First-principles data

HSE06 gives a neutral In interstitial in In2Te [P-3m1] (54-atom cell, In-rich) (remark: doubtful: it includes the strain energy of another functional's geometry) a defect formation energy of 1.18 eV.
r2SCAN+SOC predicts that a neutral Ir antisite on the vanadium site (site 2 of 5) in V14MoIr [P4/mmm] (32-atom cell, μi = μi(pure element)) (remark: doubtful: it includes the strain energy of another functional's geometry) has a defect formation energy of -2.10 eV.
PBEsol gives a neutral native Mn interstitial in TlMnAsI6 [P312] (27-atom cell, μi = μi(pure element)) a defect formation energy of 0.87 eV.
TM predicts that a neutral Ti vacancy (next to 2 Al and 10 Ti) in Ti7Al [Fm-3m] (Ti-rich limit, 32-atom supercell) (remark: doubtful: it includes the strain energy of another functional's geometry) has a defect formation energy of 2.46 eV.
r2SCAN+rVV10 predicts that a neutral Pb antisite on the S site in MgPb2S2Se [P-3m1] (24-atom cell, μi = μi(pure element)) has a defect formation energy of 4.15 eV.
r²SCAN gives a neutral Mn vacancy (site 1 of 3) in V2Mn3CoSi2 [R3m] (32-atom cell, μi = μi(pure element)) (remark: doubtful: a missing or small moment may come from starting with too little spin, or none) a defect formation energy of 1.53 eV.
MACE-MPA-0 (machine-learned potential) gives a neutral Fe antisite on the Al site in Fe4CoAl2 [R-3m] (28-atom cell, μi = μi(pure element)) a defect formation energy of 0.87 eV.
PBEsol predicts that a neutral In vacancy (11-fold site) in LaAgIn5 [P4/mmm] (28-atom cell, μi = μi(pure element)) has a defect formation energy of 0.92 eV.
LDA predicts that a neutral Sn-on-Ge antisite (next to 3 Ge and 1 Sn) in SnSiGe2 [Pm] (32-atom cell, from the pure elements) (remark: doubtful: it includes the strain energy of another functional's geometry) has a defect formation energy of -0.14 eV.
PBEsol gives a neutral O vacancy (next to 3 Mg and 1 Sn) in Mg3ZnSn2O8 [Imm2] (28-atom cell, μi = μi(pure element)) a defect formation energy of 4.70 eV.
HSE06+D3(BJ) gives a neutral S vacancy (site 1 of 4) in WMo2SnS8 [P-6m2] (48-atom cell, μi = μi(pure element)) (remark: doubtful: it includes the strain energy of another functional's geometry) a defect formation energy of 4.47 eV.
SCAN gives a neutral native O interstitial in hafnium germanate [P2_12_12] (24-atom cell, μi = μi(pure element)) (remark: doubtful: it includes the strain energy of another functional's geometry) a defect formation energy of 2.09 eV.
r2SCAN+D4 predicts that a neutral In vacancy (site 1 of 5) in In5AlP5As [Pm] (24-atom cell, μi = μi(pure element)) has a defect formation energy of 3.82 eV.
r²SCAN predicts that the neutral H interstitial in Hf2S3 [R-3] (S-rich limit, 30-atom supercell) has a defect formation energy of 0.51 eV.
r2SCAN+rVV10 predicts that a neutral O vacancy in CaNi3O4 [Pm-3n] (32-atom cell, μi = μi(pure element)) has a defect formation energy of 4.65 eV.
MACE-MPA-0 (machine-learned potential) predicts that a neutral Al vacancy in TiCoAl2 [P4/mmm] (32-atom cell, from the pure elements) has a defect formation energy of 2.93 eV.
r²SCAN predicts that a neutral Ru antisite on the Pt site (5-fold site) in Ca2RuPt3Si4 [P-4m2] (30-atom cell, μi = μi(pure element)) has a defect formation energy of 1.28 eV.
PBEsol predicts that a neutral P vacancy (site 1 of 2) in Al5P2AsSb2 [Cm] (30-atom cell, μi = μi(pure element)) has a defect formation energy of 3.26 eV.
r²SCAN gives a neutral Ti vacancy in TiCrAl6 [P4/mmm] (32-atom cell, μi = μi(pure element)) a defect formation energy of 2.71 eV.
PBEsol gives a neutral Ti vacancy (site 2 of 2) in Ti4Pd5Zn [P4/mmm] (40-atom cell, μi = μi(pure element)) a defect formation energy of 2.01 eV.
PET-OMat-S (machine-learned potential) gives a neutral Cl vacancy (6-fold site) in RbCuCl3 [I4/mmm] (40-atom cell, from the pure elements) a defect formation energy of 0.86 eV.
r2SCAN+SOC predicts that a neutral Ga vacancy (next to 8 Ga and 4 Hf) in ScHfGa6 [P4/mmm] (32-atom cell, μi = μi(pure element)) (remark: doubtful: it includes the strain energy of another functional's geometry) has a defect formation energy of 0.38 eV.
r2SCAN+D3(BJ) gives the neutral O interstitial in Ga3Al2B3P8 [P222] (32-atom cell, μi = μi(pure element)) a defect formation energy of -2.04 eV.
LDA predicts that a neutral K vacancy in K2BaTa3O9 [P-3m1] (30-atom cell, μi = μi(pure element)) (remark: doubtful: it includes the strain energy of another functional's geometry) has a defect formation energy of 2.76 eV.
LDA predicts that the neutral Ar interstitial in Pb2GeBr6 [P-31m] (27-atom cell, μi = μi(pure element)) (remark: doubtful: it includes the strain energy of another functional's geometry) has a defect formation energy of 0.56 eV.
PET-OMat-S (machine-learned potential) predicts that a neutral B vacancy (3-fold site) in Ti2NbB4 [Immm] (35-atom cell, μi = μi(pure element)) has a defect formation energy of 2.51 eV.
SevenNet-0 (machine-learned potential) gives a neutral Cu antisite on the Zn site (site 1 of 3) in MgLa2Cu3Zn4 [P-4m2] (40-atom cell, μi = μi(pure element)) a defect formation energy of 0.44 eV.
r2SCAN+D3(BJ) predicts that a neutral Cs vacancy in CsBiSTe [R3m] (28-atom cell, μi = μi(pure element)) has a defect formation energy of 3.34 eV.
LDA predicts that a neutral Mo vacancy (4-fold site) in Mo3VS4Te4 [Imm2] (24-atom cell, μi = μi(pure element)) (remark: doubtful: it includes the strain energy of another functional's geometry) has a defect formation energy of 3.96 eV.
r2SCAN+D4 gives a neutral Se antisite on the Au site in Cs5AuO2Se [P4/mmm] (36-atom cell, μi = μi(pure element)) (remark: doubtful: it includes the strain energy of another functional's geometry) a defect formation energy of 0.18 eV.
LAK gives a neutral O vacancy (site 1 of 2) in Ge2HfTiO6 [R3m] (40-atom cell, μi = μi(pure element)) (remark: doubtful: it includes the strain energy of another functional's geometry) a defect formation energy of 5.70 eV.
LDA gives a neutral Cs vacancy in CsAgZrF6 [P312] (54-atom cell, from the pure elements) (remark: doubtful: it includes the strain energy of another functional's geometry) a defect formation energy of 6.05 eV.